DFT results

We ran ωB97M-V/SMD//B3LYP-D4 with no outer waters on aqueous [Pt(C2H3N3)2(H2O)2]²⁺ (square planar, singlet, ligand bound by 2 ring N, protonated at ring N ×2; ligand, in any protonation state: 1,2,4-triazole) and found that its intrinsic atomic orbital charge on Pt is 0.88 e, its mean intrinsic atomic orbital charge per 1,2,4-triazole ligand is 0.36 e, its mean intrinsic atomic orbital charge per water ligand is 0.20 e and its intrinsic atomic orbital charge on the most positive H is 0.454 e.